Calculated properties

The band of the W-O stretch of O bonded to Mo and three W (mixed with the antisymmetric W-O stretch of O bonded to Mo and three W; antisymmetric Mo-O stretch of O bonded to Mo and three W; the 3rd highest in wavenumber of 3 such; one mode per cell) at the reacting site after the step MoO2Cl* → MoO2* + Cl* (earlier: MoO2Cl2 dissociates at its bond to Cl) on uncovered (110) face of tungsten (computational cell 1.1 nm² in area) was studied in rev-vdW-DF2 (remark: such values missed their lab check in r2SCAN+rVV10; other bonds also changed, which the equation doesn't show; the product may have lower forms), where its harmonic normal-mode frequency equals 309 cm-1.

Within RPBE at r²SCAN's lattice, a C–P defect pair (CP–PIn) in zinc blende InP (charge -1, C3v symmetry, local vibrational mode: the 3rd highest of 6, 2-fold degenerate, in a phonon gap) (remark: its lab check passed, but had no case like this) is found to have a harmonic wavenumber for a supercell of 64 lattice sites with single-k-point sampling of 251 cm-1.

The band of the rock of CH3 bonded to N (mixed with the rock of CH3 bonded to C; the lower in wavenumber of 2 such; 3 modes per cell) at the reacting site before the step O-H* + (O)2Hf(NEtMe)2* → (O)3Hf(NEtMe)* + HNEtMe (earlier: Hf(NEtMe)4 binds at O-H and loses NEtMe as HNEtMe, then the grafted group loses NEtMe as HNEtMe to another O-H) on amorphous SiO2 slab bearing 4.1 OH per square nanometer of surface (computational cell 1.5 nm² in area) was studied in r²SCAN+rVV10 (remark: such values missed their lab check in r2SCAN+rVV10; one small patch, and a learned potential made the glass), where its intensity-weighted mean harmonic frequency equals 1112 cm-1 and its harmonic band position after H → D exchange equals 880 cm-1.

Mn on Ga's site next to interstitial Be in wurtzite GaN (P63mc) (charge +2, Cs symmetry, local vibrational mode: the highest of 7) was studied in HSE06 at r²SCAN's lattice, where its mode frequency (harmonic) equals 891 cm-1.

A N–Ti defect pair (NO–TiIn) in cubic In2O3 (charge +3, C1 symmetry, local vibrational mode: the highest of 2 found about its light atoms, mainly a stretch of O-N) was studied in RPBE at r²SCAN's lattice (remark: its lab check passed, but had no case like this), where its mode frequency (harmonic) equals 1045 cm-1.

The band of the Si-N stretch of NH2 bonded to Si (2 modes per cell) at the reacting site after the step N-H* + HfCp(NMe2)3 → N-Hf(C5H5)(NMe2)2* + HNMe2 on β-Si3N4(0001) with 6.0 NH2/nm² and 6.0 NH/nm² (computational cell 1.5 nm² in area) was studied in PBEsol (remark: such values missed their lab check in r2SCAN+rVV10; the product may have lower forms), where its intensity-weighted mean harmonic frequency equals 838 cm-1.

Within RPBE at r²SCAN's lattice, a Si–Y defect pair (SiZr–YZr) in baddeleyite (ZrO2) (charge -1, C1 symmetry, local vibrational mode: the highest of 3) (remark: its lab check passed, but had no case like this) is found to have a mode frequency (harmonic) of 892 cm-1.

Within PBEsol, the band of the bend of CH bonded to two C and Pt (the 6th highest in wavenumber of 7 such; 2 modes per cell) at the reacting site after the step Pt(MeCp)Me3 → Pt(MeCp)Me2* + Me* on Ru(0001) covered by a quarter monolayer of hcp-hollow O in a (2×2) structure (computational cell 1.0 nm² in area) (remark: such values missed their lab check in r2SCAN+rVV10; the product may have lower forms) is found to have an intensity-weighted mean harmonic frequency of 868 cm-1.

Within rev-vdW-DF2, the band of the Si-H stretch of SiH bonded to three Si (one mode per cell) at the reacting site after the step Ge2H6(g) → Ge2H5* + H* (at two bonded surface atoms (bare Si and bare Si)) on otherwise H-covered Si(110) (1.3 nm² cell) (remark: the product may have lower forms) is found to have a harmonic normal-mode frequency of 2062 cm-1.

The band of the Mo-Cl stretch of Cl bonded to Mo (one mode per cell) at the reacting site after the step MoCl5 → MoCl4* + Cl* on clean monoclinic HfO2(-111) surface (computational cell 1.3 nm² in area) was studied in PBEsol (remark: such values missed their lab check in r2SCAN+rVV10; the product may have lower forms), where its harmonic normal-mode frequency equals 419 cm-1.

The band of the rock of CH3 bonded to Si (the lower in wavenumber of 2 such; one mode per cell) at the reacting site after the step O-H* + O-SiMe2(NMe2)* → (O)2SiMe2* + HNMe2 (earlier: SiMe2(NMe2)2 binds at O-H and loses NMe2 as HNMe2) on amorphous InGaZnO4 with 6.9 OH per nm² (1.2 nm² cell) was studied in r²SCAN+rVV10 (remark: such values missed their lab check in r2SCAN+rVV10; one small patch, and a learned potential made the glass; the product may have lower forms), where its harmonic normal-mode frequency equals 752 cm-1.

Within PBEsol at r²SCAN's lattice, a F–N defect pair (FO–NO) in rutile GeO2 (charge 0, C2v symmetry, local vibrational mode: the 2nd highest of 2) (remark: its lab check passed, but had no case like this; may lie within the host's longitudinal optical band) is found to have a mode frequency (harmonic) of 879 cm-1.

Within PBEsol at r²SCAN's lattice, a Mg–O defect pair (MgGa–OAs) in zinc blende GaAs (charge 0, Cs symmetry, local vibrational mode: the 3rd highest of 4, shared by the defect's Mg and O) is found to have a harmonic wavenumber for a supercell of 64 lattice sites with single-k-point sampling of 321 cm-1.

Within PBEsol, the band of the bend of CH bonded to two C and Ru (mixed with the twist of CH2 bonded to two C; C-C stretch of CH bonded to two C and Ru; the 3rd highest in wavenumber of 6 such; 5 modes per cell) at the reacting site after the step Ru(EtCp)2 → C14H17Ru* + H* (Ru(EtCp)2 dissociates at a C-H bond of an ethyl's CH3) on Ir(111), with a quarter layer of O in fcc hollows (2×2) (computational cell 1.0 nm² in area) (remark: such values missed their lab check in r2SCAN+rVV10; the product may have lower forms) is found to have an intensity-weighted mean harmonic frequency of 1201 cm-1.

Within RPBE at r²SCAN's lattice, a Mg–P defect pair (MgSi–PC) in 4H-SiC (4H polytype, charge 0, Cs but nearly C3v symmetry, local vibrational mode: the highest of 4, mostly of atoms other than the defect's Mg) (remark: may lie within the host's longitudinal optical band) is found to have a mode frequency (harmonic) of 950 cm-1.

Within rev-vdW-DF2, the band of the skeletal bend at Mo bonded to Cl and three O (one mode per cell) at the reacting site after the step O-H* + MoO2Cl2 → O-MoO2Cl* + HCl on Si0.5Ge0.5(100) with every dimer's Si capped by OH and its Ge by H, the OH groups on alternate sides of the row (computational cell 1.2 nm² in area) (remark: one random arrangement of the alloy; the product may have lower forms) is found to have a harmonic normal-mode frequency of 322 cm-1.

A Si–H defect pair (Si_Ga–H_i) in zinc blende GaP (F-43m, #216) (charge 0, C3v symmetry, local vibrational mode: the 2nd highest of 4, a bend or wag of H across its bond to Si, 2-fold degenerate) was studied in HSE06 at r²SCAN's lattice, where its harmonic wavenumber for a supercell of 64 lattice sites with single-k-point sampling equals 981 cm-1.

Within HSE06 at r²SCAN's lattice, a N–vacancy defect pair (NO–VZn) in wurtzite ZnO (P63mc, #186) (charge +1, C1 symmetry, local vibrational mode: the 2nd highest of 3, in a phonon gap) (remark: its lab check passed, but had no case like this; the defect's name may not fit its relaxed structure) is found to have a mode frequency (harmonic) of 336 cm-1.

The band of the Hf-Cl stretch of Cl bonded to Hf (mixed with the Cu-O stretch of O bonded to three Cu and Hf; one mode per cell) at the reacting site after the step HfCl4 → HfCl3* + Cl* on Cu2O(111) (bare) (computational cell 1.2 nm² in area) was studied in r²SCAN+rVV10 (remark: such values missed their lab check in r2SCAN+rVV10; another termination may be more stable; the product may have lower forms; less sure, as it couples to atoms that were held), where its harmonic normal-mode frequency equals 373 cm-1.

The band of the antisymmetric deformation of CH3 bonded to Ga and Mo (the lower in wavenumber of 2 such; one mode per cell) at the reacting site after the step GaMe3 → GaMe2* + Me* on uncovered (110) face of molybdenum (computational cell 1.1 nm² in area) was studied in PBEsol (remark: such values missed their lab check in r2SCAN+rVV10; the product may have lower forms), where its harmonic normal-mode frequency equals 1258 cm-1.

Within rev-vdW-DF2, the band of the Ti-O stretch of OH bonded to two Sr and Ti (mixed with the symmetric Sr-O stretch of OH bonded to two Sr and Ti; skeletal bend at OH bonded to two Sr and Ti; 3 modes per cell) on hydroxylated tetragonal SrTiO3(001), SrO-ended, with 3.3 OH that bridge two Sr and 3.3 lattice OH per nm² (computational cell 1.2 nm² in area) (remark: such values missed their lab check in r2SCAN+rVV10; the real surface's full reconstruction is left out; less sure, as it couples to atoms that were held) is found to have an intensity-weighted mean harmonic frequency of 462 cm-1.